Computed values

- CsCl-prototype NiAl as a perfect lattice, pulled normal to (112) at 0 K with the lateral lattice held and no shear, in its smallest cell, which allows no slip, tension positive: DFT-PBEsol stress along the loading direction at 18% strain 26.7 GPa, stress along the loading direction at 21% strain 27.6 GPa, stress along the loading direction at 24% strain 28.0 GPa, stress along the loading direction at 27% strain 28.0 GPa, stress along the loading direction at 27.75% strain 28.0 GPa, stress along the loading direction at 28.5% strain 27.9 GPa
- substitutional Pb solute at the (221)[1-10] Σ9 symmetric tilt grain boundary of fcc Cu, one Pb atom per 0.39 nm² of boundary, pulled along its normal at 0 K with the lateral lattice held, 80-site bicrystal 5.1 Å across at its narrowest with boundaries 12 Å apart, strain counted from the clean bicrystal's length, tension positive: DFT-r2SCAN (remark: a rearranged structure's, as it has already given way in part) stress along the loading direction at 6% strain 3.9 GPa, stress along the loading direction at 9% strain 7.7 GPa, stress along the loading direction at 12% strain 10.7 GPa, stress along the loading direction at 13.5% strain 11.0 GPa, stress along the loading direction at 14.25% strain 11.6 GPa, stress along the loading direction at 15% strain 9.8 GPa
- the Σ3 (112)[1-10] symmetric tilt grain boundary in fcc Ir, pulled along its normal at 0 K with the lateral lattice held, 32-site bicrystal 2.7 Å across at its narrowest with boundaries 13 Å apart, 450 eV cutoff, strain counted from the clean bicrystal's length, tension positive: DFT-r2SCAN stress along the loading direction at 13.5% strain 29.6 GPa
- Σ9 (221)/[1-10] symmetric tilt grain boundary in face-centred cubic Al, pulled along its normal at 0 K with the lateral lattice held, 80-site bicrystal 5.6 Å across at its narrowest with boundaries 14 Å apart, 450 eV cutoff, strain counted from the clean bicrystal's length, tension positive: RPBE (remark: not fully relaxed) stress along the loading direction at 21% strain 5.2 GPa